Calculated properties

## dissociation of WSCl4⁻ into WSCl3 and Cl⁻ in the gas phase
ωB97M-V//ωB97X-D3(BJ) results
remark: not checked against measurements
energy of dissociation at 0 K: 2.79 eV

## GaN(0001) with NH3 on one quarter of the topmost Ga atoms and NH2 on all the others, band of the torsion of NH3 bonded to Ga (one mode per cell), 1.0 nm² supercell
rev-vdW-DF2 results
remark: not checked against measurements; the slab has an unscreened polarization field
infrared intensity I_⊥ (per cell, field perpendicular to the surface plane): 0.6 km/mol

## SiBr2CH3_ads → SiBrCH3_ads + Br_ads on silicon-terminated TaSi2(10-12)
harmonic transition-state theory on optB88-vdW//rev-vdW-DF2 results
remark: the same calculation in rev-vdW-DF2 missed its lab check on barriers
log10(k_f/s⁻¹) at 200 °C: 11.8
log10(k_f/s⁻¹) at 300 °C: 11.9
log10(k_f/s⁻¹) at 400 °C: 11.9
log10(k_rev/s⁻¹) at 300 °C, per site at unit coverages: 9.0

## clean Cu(110) surface after uptake of 5.6 Cl atoms/nm², reaction HCl(g) → Cl(surface) + 1/2 H2(g), surface unit cell of 0.72 nm²
r2SCAN+rVV10 results
remark: this method missed its lab check
average reaction energy from zero to this coverage: -1.61 eV

## the gas-phase dissociative ionization e⁻ + EtNH2 → CH2NH2⁺ + CH3 + 2 e⁻, parent molecule: ethylamine
PBE0-D3(BJ)//ωB97X-D3(BJ) results
0 K thermochemical threshold energy: 9.76 eV

## gaseous Zr(NEtMe), name: (ethylmethylamido)zirconium
CCSD(T)//ωB97X-D3(BJ) results
remark: not checked against measurements
VDE (anion): 0.50 eV

## free pair of neutral calcium and rhodium atoms, collision: head-on, energy: CM frame, electronic state: lowest found
scalar-relativistic ωB97M-V results
remark: not checked against measurements
classical turning point at 1000 eV: 0.581 Å
classical turning point at 3000 eV: 0.3978 Å

## clean TiN (100) facet, reaction SiMe2(tBu)(NMe2) → SiMe2(tBu)* + NMe2* (SiMe2(tBu)(NMe2) = (tert-butyl)(dimethylamino)dimethylsilane), 1.16 nm² surface unit cell
r2SCAN+rVV10 results
remark: this method missed its lab check on barriers
activation energy E_a referenced to the adsorbed state: 1.64 eV
apparent barrier (transition state vs. separated reactants): 0.55 eV